Formula; Case; Theory; Remark; Final-state energy with products adsorbed, relative to reactants at infinite separation [eV]; Energy of the separated products relative to the separated reactants [eV]
a-HfO2 (6.7 OH/nm²); "reaction O-[C2H6ClSi]* + HfCl4 → O-HfCl3* + [C2H6ClSi]Cl at a full inhibitor layer of dichlorodimethylsilane (bound by SiMe2Cl2 + H* → SiC2H6Cl* + HCl; 3.3 per nm²), 1.19 nm² surface unit cell"; r²SCAN+rVV10; "not checked against measurements; one patch of a glass that a learned potential made"; -0.04; 0.51